First-principles data

formula & system & theory & remark & mean Cl-Zn ICOHP (added Cl bonded to 2 Zn) [eV] & mean Cl-Zn bond order ICOBI (added Cl bonded to 2 Zn) \\
\hline
hydroxylated wurtzite ZnO(0001) with 5.6 bridging OH per nm², in which 0.9 OH per nm² have been swapped for Cl & 1.08 nm² surface cell & r2SCAN+rVV10 & a rebuilt layer, which a real surface needn't reach; from a provisional projection; the polar slab has an unscreened field & -1.20 & 0.20 \\